According to GGA-PBEsol, a 2D sheet of HfSeTe (biaxial strain ε$_∥$ = +2%) has a D(E) averaged from about 0.2 eV below to about 0.2 eV above E$_F$ of 0.164 states/eV per atom, an E(ε) − E(0) of 5.709 meV atom⁻¹ and an average in-plane stress (tensile positive) of 1.243 N/m.
At the GGA-PBE level, Ti$_5$C$_2$N$_3$ (I4/mmm) ((110)-plane biaxial strain: +1%, cell clamped out of plane) shows a D(E) averaged from about 0.2 eV below to about 0.2 eV above E$_F$ of 0.345 states/eV per atom, an E(ε) − E(0) of 4.140 meV atom⁻¹ and an avg. in-plane stress (+ = tension) of 6.379 GPa.
According to LDA, the copper iodide CuI$_2$ (P4$_2$/nmc) has a D(E) averaged from about 0.2 eV below to about 0.2 eV above E$_F$ of 1.002 states/eV per atom, a Voigt–Reuss–Hill shear modulus of 7.09 GPa, a Young's modulus E in the Hill approximation of 19.29 GPa, a C$_{11}$ of 39.50 GPa, a C$_{12}$ of 18.79 GPa and a C$_{13}$ of 18.54 GPa.
According to r²SCAN, a 2D sheet of tantalum telluride TaTe$_2$ has a D(E) averaged from about 0.2 eV below to about 0.2 eV above E$_F$ of 0.883 states/eV per atom.
According to r2SCAN+rVV10, the yttrium indium gallium nitride YInGa$_2$N$_4$ (Pmmm) (P = 15 GPa) (remark: doubtful) has a D(E) averaged from about 0.2 eV below to about 0.2 eV above E$_F$ of 0.058 states/eV per atom.
According to LDA, intermetallic Fe$_4$Co$_5$Pt (Cmmm) (under uniaxial strain of +1% in the [001] direction) has a D(E) averaged from about 0.2 eV below to about 0.2 eV above E$_F$ of 1.047 states/eV per atom, a degree of spin polarisation around E$_F$ of -63.38 % and a maximum site-projected spin moment of 2.613 μB.
According to r²SCAN, intermetallic Ni$_4$Al$_3$Sn (Im-3m) has a D(E) averaged from about 0.2 eV below to about 0.2 eV above E$_F$ of 0.329 states/eV per atom, a Voigt–Reuss–Hill shear modulus of 71.15 GPa, a Young's modulus E in the Hill approximation of 187.5 GPa, a C$_{11}$ of 219.0 GPa, a C$_{12}$ of 146.9 GPa and a C$_{44}$ of 111.9 GPa.
At the optB86b-vdW level, the thorium technetium silicide ThTc$_2$Si$_2$ (I4/mmm) (-1.6% (001) biaxial strain) shows a D(E) averaged from about 0.2 eV below to about 0.2 eV above E$_F$ of 0.992 states/eV per atom, an E(ε) − E(0) of 3.589 meV atom⁻¹ and an avg. in-plane stress (+ = tension) of -2.337 GPa.